{"formula": "m-hafnium oxide", "case": "Ir on the Hf site, charge +2, spin 3/2, about C1 symmetry, nucleus: Ir with 6 O at 1.86 to 2.01 Å, part of the defect and with the most spin", "xc": "r²SCAN on HSE06 geometries", "remark": "the ground state is unsure", "site spin magnetisation (Voronoi-cell integration) [electrons]": 1.539}
{"formula": "4H-silicon carbide", "case": "vanadium on the Si site paired with Ga on the Si site, 4H polytype, charge -1, spin 1/2, on the hexagonal site of Si and the quasi-cubic site of Si, about Cs symmetry, nucleus: V with 4 C at 1.92 to 1.98 Å, part of the defect and with the most spin", "xc": "PBEsol on HSE06 geometries", "site spin magnetisation (Voronoi-cell integration) [electrons]": 0.907}